Q: What does rev-vdW-DF2 give for the reaction Ru(cymene)(chd)* → Ru(cymene)* + chd* on Ru(10-15) precovered with 11.8 H per nm² (1.69 nm² cell, chd: 1,3-cyclohexadiene, cymene: p-cymene) (remark: the barrier may be far too high, as the path may not begin at the reactant's lowest pose)?
A: The d(Ru–C) at the transition state for the bond being cleaved is 2.88 Å, the magnitude of the imaginary frequency at the transition state in the rigid-slab approximation is 44 cm-1, the net QTAIM charge on the adsorbate in the transition state is -0.46 e and the ZPVE correction to the forward barrier height is -0.02 eV.